DFT results

ruthenium aluminide (space group Pm-3m), Al-site V at the (110) generalized stacking fault, at the energy maximum along the [001] slip path,
functional: r2SCAN meta-GGA
remark: this method probably overstates the magnetism
m_V at the fault-plane nearest site: 0.11 μB
magnetic moment of the vanadium atom at a site remote from the fault plane: 0.00 μB

hafnium nitride (space group Fm-3m), Pt-on-Hf substitution (Pt<sub>Hf</sub>), chemical potentials bounded by the elemental phases or spontaneous vacancy formation, competing compounds not considered
functional: PBEsol on r2SCAN geometries
remark: not checked against measurements
solution energy of Pt under Hf-rich conditions, relative to bulk Pt: 4.91 eV
solution energy of Pt under N-rich conditions, relative to bulk Pt: 3.01 eV

Si-N bond-breaking reaction in wet etching of silicon nitride by aqueous F⁻ (cluster model Si(NH<sub>2</sub>)<sub>3</sub>-NHSiF<sub>3</sub>), associative pathway, 3 additional explicit waters, etchant concentration 1 mol/L
functional: PBE0-D3(BJ)/SMD//B3LYP-D4
remark: this method missed its lab check; ωB97M-V's Si-N barriers are far below those from measured etch rates
Δ‡G at 25 °C (greatest increase from the reactants or any preceding local minimum): 76.8 kJ/mol
log10 k (Eyring, per bond, k in s⁻¹, 25 °C, 1 M etchant): -0.7

4-layer stack of BN in Ab Ca Bc Cb stacking, anion positions in capital letters, lowest atomic plane first
functional: HSE06 on r2SCAN+rVV10 geometries
remark: not checked against measurements
wavefunction weight on layer 1 from the bottom at the conduction band edge E<sub>c</sub>: 32 %
wavefunction weight on layer 2 from the bottom at the conduction band edge E<sub>c</sub>: 38 %
wavefunction weight on layer 3 from the bottom at the conduction band edge E<sub>c</sub>: 24 %
wavefunction weight on layer 4 from the bottom at the conduction band edge E<sub>c</sub>: 6 %